Computed values

compound & symmetry & case & theory & remark & result \\
\hline
tetragonal MnCoTe$_{2}$ & P$\bar{4}$m2, #115 & - & PBEsol+DMFT & - & largest lasting moment of a d shell in the paramagnet 3.182 μB; largest instantaneous moment of a d shell 3.437 μB \\
orthorhombic Na$_{2}$AuCoO$_{4}$ & Amm2, #38 & neutral Co vacancy (V$_\text{Co}$), 32-atom cell & DFT (PBEsol) & not the ground state & calculated gap between filled and empty levels 0.000 eV \\
orthorhombic LuH$_{2}$O$_{2}$Cl & Pnma, #62 & - & HSE06 hybrid DFT & - & calculated widest gap near the Fermi level 6.442 eV; calculated gap between filled and empty levels 6.442 eV \\
heazlewoodite (Ni$_{3}$S$_{2}$) & - & (0001)-oriented surface, 4.7 Å film & DFT-LDA & - & work function 5.60 eV \\
orthorhombic CdIn$_{7}$Sn & Fmm2, #42 & - & SevenNet-0 (machine-learned potential) & - & formation energy 0.01 eV/atom \\
MoRuGe & - & (11-20) film, about 8 Å thick (on the ordered crystal's own axes), with W for the outermost Ru & HSE06 hybrid DFT & - & calculated band gap 0.00 eV \\
In3Ga4As7 & R3 & neutral In vacancy, 28-atom cell, from the pure elements & vdW-DF2 & doubtful: it includes the strain energy of another functional's geometry & formation energy 1.51 eV \\
cubic CaScZnGa(1 1 0) surface & F$\bar{4}$3m, #216 & 7.3 Å film & r2SCAN+SOC & - & work function 3.60 eV \\
hexagonal NbMn$_{2}$(10$\bar{1}$0) surface & P6$_{3}$/mmc, #194 & 4.1 Å film & DFT-LDA & doubtful & work function 3.92 eV \\
Au$_{3}$InGaSb & - & thin (100)-oriented layer, about 8 Å thick (on the ordered crystal's own axes), with Pb for the outermost In & SG4 & - & work function 3.66 eV \\
tetragonal Sc$_{2}$MoO$_{6}$(0 0 1) surface & P4$_{2}$/mnm, #136 & 18.5 Å film & DFT (PBEsol) & - & surface energy 1.32 J/m2 \\
orthorhombic MnNiGe(0 1 0) surface & - & 7.3 Å film & HSE06 hybrid DFT & - & work function 4.62 eV \\